First-principles data

crystal & system & method & ionization energy [eV] \\
\hline
MgSiPAs & thin film exposing the (010) face, approximately 8 Å in thickness, {110}-oriented in the parent tetragonal frame, bismuth in place of the outermost arsenic & DFT (r2SCAN) & 5.02 \\